- orthorhombic W3MoS8 (Pmm2): rev-vdW-DF2 hole effective mass (harmonic mean over directions) 0.645 m0